According to r²SCAN + Boltzmann transport with a constant mean free path, SrPdIn4 (space group Cmcm) (r2SCAN structure, axes a < c < b) (remark: this method missed its lab check; the bands' parts of the mean Hall coefficient nearly cancel, so unequal scattering could change even its sign) has an apparent carrier conc. n_Hall at 295 K (from magnitude of avg. R_H) of 5.07 ×10²² cm⁻³ and a μ_Hall/ℓ (T = 295 K, MFP ℓ in nm) of 0.726 cm² V⁻¹ s⁻¹.
According to r²SCAN with semicore states, an O atom (bonded to 2 In and 1 Ga at 1.87 to 2.13 Å) in amorphous InGaZnO4 of low density (5.24 g/cm³) (defect-free, quenched sample 2) (remark: such values missed their lab check; a learned potential made the glass) has a C_Q (e²qQ/h) of ¹⁷O of 5.34 MHz.
According to r2SCAN, the asymmetric 40.5° grain boundary (5 -14 3)/(-5 -13 6) (Σ23) in bcc W has a ΔV/A of 0.32 Å and a minimum W-W distance of 2.51 Å.
At the harmonic transition-state theory on r²SCAN+rVV10//rev-vdW-DF2 level, the reaction H2O* + F* → HF* + OH* on Mo(110) (remark: the same calculation in rev-vdW-DF2 missed its lab check on barriers) shows a log10 of the forward rate coefficient in s⁻¹ per surface site at 200 °C, for unit coverages of the reactants of 7.1, a log10 of the forward rate coefficient in s⁻¹ per surface site at 300 °C, for unit coverages of the reactants of 8.1, a log10 of the forward rate coefficient in s⁻¹ per surface site at 400 °C, for unit coverages of the reactants of 8.8 and a log10(k_rev/s⁻¹) at 300 °C, per site at unit coverages of 10.2.
According to harmonic transition-state theory on r²SCAN+rVV10//rev-vdW-DF2, the surface reaction Ru(acac)2(ads) + O(ads) → Ru(CH3C(O)CHC(CH2)O)(acac)(ads) + OH(ads) on Ru(10-15) (acac: acetylacetonate) (remark: the same calculation in rev-vdW-DF2 missed its lab check on barriers; the barrier may be too low, as DFT didn't follow the whole path) has a log10 of the forward rate coefficient in s⁻¹ per surface site at 200 °C, for unit coverages of the reactants of -3.8, a log10 of the forward rate coefficient in s⁻¹ per surface site at 300 °C, for unit coverages of the reactants of -1.0, a log10 of the forward rate coefficient in s⁻¹ per surface site at 400 °C, for unit coverages of the reactants of 1.0 and a log10(k_rev/s⁻¹) at 300 °C, per site at unit coverages of -4.3.
According to r²SCAN + a Boltzmann size-effect model, CrB-type ScSi (space group Cmcm) (averaged over orientations, single crystal with fully diffuse surfaces) (remark: not checked against measurements; its bulk resistivity comes from a calculation that missed its lab check) has a film resistivity ρ at t = 5 nm, T = 295 K of 58.0 micro-ohm cm, a film resistivity ρ at t = 10 nm, T = 295 K of 43.6 micro-ohm cm, a film resistivity ρ at t = 20 nm, T = 295 K of 36.0 micro-ohm cm and a film resistivity ρ at t = 50 nm, T = 295 K of 31.6 micro-ohm cm.
According to HSE06 (relaxed in HSE06), H_i defect in amorphous In-Ga-Zn oxide, cation ratio In:Ga:Zn = 1:1:2 (31 sampled sites that can trap electrons, Fermi level at the conduction band minimum) (remark: a learned potential made the glass) has a percentage of sites favoring the +1 charge state energetically of 100 %.
According to B3LYP-D4/C-PCM, the second transition state in the aqueous cleavage of the Si-N bond of Si(OH)3-NH2 (a cluster model of silicon nitride) by water (6 further explicit waters, in pure water, associative path; at this point: H transfer) has a Si–N_LG distance (LG: leaving group) of 1.943 Å and a magnitude of the imaginary frequency ν‡ of 569 cm-1.
At the scalar-relativistic ωB97M-V level, the isolated neutral Rb–Hf diatomic system (lowest electronic state found, relative to the separate atoms) (remark: not checked against measurements) shows an interaction energy at a separation of 0.8 Å of 555.2 eV, an interaction energy at a separation of 0.9 Å of 347.1 eV and an interaction energy at a separation of 1 Å of 223.0 eV.
According to r2SCAN, an O atom (bonded to 3 In and 1 Ga; 2.97 Å from the defect) at interstitial H (charge -1; as a hydroxyl; nearest metals Zn at 2.5 Å, Ga at 2.5 Å, In at 2.7 Å, In at 2.8 Å and Ga at 3.0 Å) in amorphous In-Ga-Zn oxide (In:Ga:Zn = 3:2:1) (remark: such values missed their lab check; a learned potential made the glass; metals trap two of the electrons, and in HSE06 such forms are almost never as stable as charge +1; the sign means little, as η is near 1) has a C_Q (e²qQ/h) of ¹⁷O of 2.06 MHz and an electric-field-gradient (EFG) asymmetry η of 0.95.
According to scalar-relativistic Hartree-Fock, the isolated neutral Ar–Br diatomic system (lowest electronic state found, relative to the separate atoms) (remark: not checked against measurements) has an interaction energy at a separation of 0.5 Å of 1219.8 eV, an interaction energy at a separation of 0.6 Å of 686.0 eV, an interaction energy at a separation of 0.7 Å of 424.6 eV, an interaction energy at a separation of 0.8 Å of 280.4 eV, an interaction energy at a separation of 0.9 Å of 189.8 eV and an interaction energy at a separation of 1 Å of 128.6 eV.
At the rev-vdW-DF2 level, Co(CO)4 adsorbed on the Si-terminated CoSi2(111) surface precovered with 16.1 Si atoms/nm² (1.12 nm² cell) (remark: this method missed its lab check on clean surfaces) shows an adsorption energy E_ads (negative = bound) of -1.64 eV and a shift in adsorption energy vs. the clean surface (positive if weaker) of 0.25 eV.
According to ωB97M-V//r²SCAN+rVV10, the reaction Si* + F* + H2(g) → SiH* + HF(g) at a top Si atom (originally bonded to 3 N and 1 F) on β-Si3N4(0001) at a coverage of 6.0 F nm⁻² plus 6.0 NH nm⁻² (1.50 nm² cell) (remark: not checked against measurements) has a ΔE of ligand uptake of 1.49 eV.
According to LAK on r²SCAN geometries, an O atom (bonded to 1 In, 1 Ga and 2 Zn at 1.87 to 2.32 Å) in amorphous phase of In-Ga-Zn-O with 3:1:2 cation stoichiometry (defect-free, quenched sample 5) (remark: such values missed their lab check; a learned potential made the glass; the sign means little, as η is near 1) has a C_Q (e²qQ/h) of ¹⁷O of 2.12 MHz.
At the rev-vdW-DF2 level, the reaction Ru(dmbd)* → Ru(CH3C(CH2)C(CH2)CH2)* + H* on Ru/Si-terminated CsCl-type RuSi(110) (dmbd: 2,3-dimethylbutadiene) (remark: this method missed its lab check; the barrier may be too low, as DFT didn't follow the whole path) shows an activation barrier relative to the adsorbed reactant of 1.02 eV.
At the ωB97X-D3(BJ) level, gaseous Ta(SiH2Cl)Cl4 shows an electric dipole magnitude of 1.99 D.
At the r2SCAN level, an O atom (bonded to 4 In; 3.94 Å from the defect) at an O vacancy (charge +2; the missing O was bonded to 3 In and 1 Zn; nearest metals In at 2.4 Å, Zn at 2.5 Å, In at 2.6 Å, In at 2.6 Å and In at 3.4 Å) in amorphous In-Ga-Zn oxide (In:Ga:Zn = 2:1:1) (remark: such values missed their lab check; a learned potential made the glass) shows a C_Q (e²qQ/h) of ¹⁷O of 2.12 MHz and an electric-field-gradient (EFG) asymmetry η of 0.86.
According to CCSD(T)//PBE0-D3(BJ), the gas-phase reaction CH3CH2OH → C2H4 + H2O (remark: not checked against measurements) has a molar enthalpy of reaction at 298 K of 45.1 kJ/mol.
According to LDA, polar orthorhombic (Pca21) HfO2 with Ba on 3.12% of the cation sites and compensating vacancies on 1.56% of the O sites (clamped to the polar phase's (001) plane at +2% biaxial strain, in its own lowest orientation, one quasi-random Hf31BaO63 cell) (remark: not checked against measurements) has a relative energy with respect to the ferroelectric Pca2_1 film of -15.8 meV per formula unit.
At the PBEsol on rescaled r²SCAN geometries (VASP) level, Zr_In at the ISF on the (111) plane in indium monoantimonide (space group F-43m) (charge +1, relative to its site in the bulk on the polar fault's lower-energy side) (remark: not checked against measurements; uncertain by about 0.005 eV from the potential step across the fault) shows a site energy at 0.5 Å from the fault center toward the cation face (hexagonal stacking) of -0.131 eV and a relative defect energy ΔE at a hexagonal (h) site 3.3 Å from the fault mid-plane towards the anion-polar face of -0.086 eV.
At the r²SCAN + Boltzmann transport with a constant mean free path level, AgTi2 (space group I4/mmm) (r2SCAN structure) (remark: this method missed its lab check) shows an apparent carrier conc. n_Hall at 295 K (from magnitude of avg. R_H) of 4.97 ×10²² cm⁻³ and a μ_Hall/ℓ (T = 295 K, MFP ℓ in nm) of 0.859 cm² V⁻¹ s⁻¹.
According to r2SCAN, vacancy-assisted Ni migration in copper (space group Fm-3m) (on Cu's site, paired with a vacancy of Cu) (remark: not checked against measurements) has a barrier to long-range 3D migration of 1.16 eV, an energy of the highest solute–vacancy exchange transition state above the lowest-energy solute–vacancy pair of 1.16 eV and a binding energy of the solute–vacancy pair (positive values mean binding) of 0.00 eV.
According to harmonic transition-state theory on RPBE//rev-vdW-DF2, cyclo[C(CO)CHCHCHCH]* → cyclo[C(C)CHCHCHCH]* + O* on Rh(211) has a log₁₀ of the forward rate constant k_f (s⁻¹) at 200 °C of 0.4, a log₁₀ of the forward rate constant k_f (s⁻¹) at 300 °C of 2.6, a log₁₀ of the forward rate constant k_f (s⁻¹) at 400 °C of 4.1, a log10(k_rev/s⁻¹) at 300 °C, per site at unit coverages of 1.5 and a log₁₀ of the surface reaction probability per collision from the gas phase at 300 °C of -0.1.
At the transition-state theory on optB88-vdW//r²SCAN+rVV10 level, the reaction Si(nPr)(OMe)3 → Si(nPr)(OMe)2* + OMe* (Si(nPr)(OMe)3 = trimethoxy(propyl)silane) on amorphous TiO2 with 4.1 OH/nm² (1.46 nm² cell, gas at 10 Pa) (remark: r2SCAN+rVV10 missed its lab check on sticking probabilities; one patch of a glass that a learned potential made) shows a base-10 logarithm of the unimolecular rate constant from the adsorbed state in s⁻¹ at 250 °C of 7.2.
According to transition-state theory on optB88-vdW//r²SCAN+rVV10, butanethiol adsorbed on clean (100)-oriented TiN surface (1.16 nm² cell, gas at 10 Pa) (remark: not checked against measurements) has a log10 of the equilibrium site occupancy (fraction of sites) by the intact molecule at 250 °C, neglecting reactions of -3.8.
At the rev-vdW-DF2 level, W(C6H6)2 in the solid state (molecular crystal, space group Pa-3, 4 formula units per primitive cell, hypothetical packing copied from the Cr analogue) (remark: the crystal wasn't fully relaxed) shows a D_calc of 2.550 g/cc, a lattice constant of 9.604 Å and a lowest zone-center optical phonon frequency of 35 cm-1.
According to r²SCAN+rVV10, an N atom (in C4H13N2Sn; bonded to 2 C and Sn; accepting an H bond from O; one of 2 alike) of the adsorbed product of the step O-Sn(NMe2)3* → O-SnH(NMe2)2* + MeN=CH2 (earlier: Sn(NMe2)4 binds at O-H and loses NMe2 as HNMe2) on OH-terminated α-cristobalite SiO2(101) bearing 4.9 single Si–OH groups per square nanometer (coverage 0.61 per nm²) (remark: the product may have lower forms) has a shortest N-C bond distance of 1.46 Å, a largest bond length d(N–C) of 1.47 Å, a d_N-Sn of 2.04 Å, a r(H···A) as hydrogen-bond acceptor from O–H of 1.90 Å and a z coordinate relative to the highest non-hydrogen atom of the slab without adsorbate of 1.7 Å.
At the CCSD(T)//ωB97X-D3(BJ) level, the gas-phase silylation SiH3N(CH3)2 + SiH2Cl2 → SiH3SiHCl2 + HN(CH3)2 (remark: not checked against measurements) shows an enthalpic barrier at 298 K from infinitely separated reactants along the singlet reaction path of 141.2 kJ/mol.
At the ωB97M-V//ωB97X-D3(BJ) level, the gas-phase dissociation HfCp(OH)⁺ → Hf(OH)⁺ + Cp (remark: not checked against measurements; spin-contaminated) shows a D(0 K) of 4.63 eV.
According to LDA, CdHfO3 with the ilmenite structure (stress-free) (remark: not checked against measurements; the ilmenite-type cell's phonons weren't tested) has an energy difference ΔE relative to the perovskite structure of 31.2 meV per formula unit.
At the LDA level, wurtzite Al0.75Sc0.25N co-doped with Ca (2.08% of cation sites) and Zr (2.08% of cation sites) (stress-free, one quasi-random Al34Sc12ZrCaN48 cell) (remark: the same calculation in r2SCAN+rVV10 missed its lab check) shows an optical dielectric constant normal to the c-axis of 5.28 and an ε_zz^∞ (z ∥ c) of 5.53.
At the HSE06-D3//r²SCAN+rVV10 level, PCl3 adsorbed on Si0.5Ge0.5(100)-(2×1), with one H on each dimer atom (coverage 0.82 per nm², intact) (remark: not checked against measurements; one random arrangement of the alloy) shows an adsorption energy (negative if bound) of -0.50 eV.